LDA run on orthorhombic BiSn3Cu4 [Pmm2] finished: DOS within ~0.4 eV of EF = 0.374 states/eV per atom
PBEsol run on monoclinic VGe2O6 [C2/c] finished: DOS within ~0.4 eV of EF = 0.346 states/eV per atom, spin polarisation of the electronic states near the Fermi level = 97.72 %, Voigt–Reuss–Hill shear modulus = 39.95 GPa, Hill Young's modulus EH = 104.8 GPa, largest on-site spin moment = 0.813 Bohr magnetons, VRH Poisson's ratio = 0.312
PBEsol run on tetragonal YSi2, Sn atom occupying an Y lattice site, 1/10 substitution finished: DOS within ~0.4 eV of EF = 0.432 states/eV per atom
r²SCAN run on SrCaNiZn [R3m] finished: DOS within ~0.4 eV of EF = 0.657 states/eV per atom
HSE06 run on YTi2Ni9 [R-3m] finished: DOS within ~0.4 eV of EF = 0.658 states/eV per atom
HSE03 run on rhombohedral Mo3Zr3N4 [R32] finished: DOS within ~0.4 eV of EF = 0.404 states/eV per atom
r²SCAN run on C15 V2Ta [Fd-3m], Mn atom occupying a vanadium lattice site, 1/16 substitution finished: DOS within ~0.4 eV of EF = 1.174 states/eV per atom
WC run on hcp Al [P6_3/mmc] finished: DOS within ~0.4 eV of EF = 0.406 states/eV per atom
GFN1-xTB (tight binding) run on rhombohedral SnGe5Si8 [R3m] finished: DOS within ~0.4 eV of EF = 0.102 states/eV per atom
rev-vdW-DF2 run on SrNbIr [P4/nmm], Zr substituting for Nb, 1 in 8 finished: DOS within ~0.4 eV of EF = 0.816 states/eV per atom
PBEsol run on RuZnSn4 [I4/mcm] (remark: doubtful) finished: DOS within ~0.4 eV of EF = 0.299 states/eV per atom
r²SCAN run on tetragonal SnTaTi2 [P4/mmm], neutral Ta-on-Ti antisite, supercell of 32 atoms finished: DOS within ~0.4 eV of EF = 0.727 states/eV per atom
PBEsol run on tetragonal Zn3NbZr4 [P4/mmm] finished: DOS within ~0.4 eV of EF = 0.860 states/eV per atom, Voigt–Reuss–Hill shear modulus = 40.60 GPa, Hill Young's modulus EH = 109.2 GPa, single-crystal elastic constant C11 = 148.0 GPa, single-crystal elastic constant C12 = 114.2 GPa, single-crystal elastic constant C13 = 98.63 GPa
r2SCAN+rVV10 run on tetragonal Cr2B finished: DOS within ~0.4 eV of EF = 0.742 states/eV per atom
LDA run on tetragonal ordered W0.2Mo0.8Rh [P4/mmm], Hf atom occupying a Mo lattice site (site 2 of 2), Hf doping level: 25% finished: DOS within ~0.4 eV of EF = 0.713 states/eV per atom
HSE06 run on monoclinic Hf2YCa3As6 [C2/m], neutral vacancy on the Hf sublattice, supercell of 36 atoms finished: DOS within ~0.4 eV of EF = 0.349 states/eV per atom
r2SCAN+SOC run on cubic In2Sc6O [Fm-3m] finished: DOS within ~0.4 eV of EF = 1.028 states/eV per atom
optB88-vdW run on tetragonal Ga4Au3PdY2 [P-4m2] finished: DOS within ~0.4 eV of EF = 0.479 states/eV per atom
PBEsol run on hexagonal Os3UB2 [P6/mmm], neutral vacancy on the Os sublattice, supercell of 36 atoms (remark: doubtful) finished: DOS within ~0.4 eV of EF = 0.815 states/eV per atom, total spin moment per cell = 6.655 Bohr magnetons, largest on-site spin moment = 1.129 Bohr magnetons
PBEsol run on Ti3Ni4 [R-3], Zr substituting for Ni (8-fold site), 12.5% Zr finished: DOS within ~0.4 eV of EF = 1.048 states/eV per atom
r2SCAN+rVV10 run on tetragonal Cu2AgPt [P4/mmm], Pd atom occupying an Ag lattice site, 1/8 substitution finished: DOS within ~0.4 eV of EF = 0.393 states/eV per atom
r²SCAN run on triclinic AlZn3Sr3 [P-1], neutral vacancy on the Sr sublattice (15-fold site), supercell of 28 atoms finished: DOS within ~0.4 eV of EF = 0.631 states/eV per atom
r²SCAN run on rhombohedral Al3Cu3Pt [R3m], neutral Pt-on-Al antisite (next to 6 Al and 6 Cu), supercell of 28 atoms finished: DOS within ~0.4 eV of EF = 0.355 states/eV per atom
mBEEF run on W [Pm-3n], Mo substituting for W (12-fold site), 1 in 32 finished: DOS within ~0.4 eV of EF = 0.424 states/eV per atom